First-principles data

formula, symmetry, case, theory, remark, vacancy trapping energy of interstitial hydrogen neglecting zero-point energy (positive when trapping is favorable) [eV], "Eb of interstitial H to the vacancy (with ZPE, Eb > 0 for attraction) [eV]"
Ti3SiC2, P63/mmc, "H trapped at a vacancy of Ti, the lowest of the inequivalent Ti sites, H next to 3 Ti, one Si atom moved from its own site to a site of Ti", r2SCAN meta-GGA, "not checked against measurements; the lone vacancy reconstructs, with one Si atom moved from its own site to a site of Ti", 1.33, 1.25